Rb₂SiSe₄ (C2/m) by r²SCAN+rVV10 → shortest Si–Se distance 2.20 Å, shortest Rb–Se distance 3.42 Å
Ti₄InSiC₂ (P6̄m2) by r2SCAN → shortest Ti–C distance 2.10 Å, shortest Ti–Si distance 2.69 Å, shortest Ti–In distance 3.02 Å
CsSrScF₆ (Imma) by r2SCAN → shortest Sc–F distance 1.99 Å, shortest Sr–F distance 2.36 Å, shortest Cs–F distance 3.05 Å
La3IrAu (P-1) by r2SCAN → shortest La–Ir distance 2.88 Å, shortest La–Au distance 3.09 Å
YMn₄S₈ (R3̄m) by r2SCAN → shortest Mn–S distance 2.40 Å, shortest Y–S distance 2.70 Å
C5H4CoNO3P (P21/c) by r²SCAN+rVV10 → shortest H–C distance 1.08 Å, shortest N–C distance 1.34 Å, C–C nearest-neighbor distance 1.39 Å, shortest P–O distance 1.52 Å, shortest Co–O distance 1.92 Å
C₄H₂₀MnN₄O₁₈V₆ (P1̄) by r²SCAN+U+rVV10 → shortest N–H distance 1.03 Å, shortest H–C distance 1.09 Å, shortest V–O distance 1.62 Å, shortest H–O distance 1.65 Å, shortest Mn–O distance 2.12 Å
YSc₄Al₅ (P4/mmm) by r2SCAN → shortest Sc–Al distance 2.91 Å, shortest Y–Al distance 3.11 Å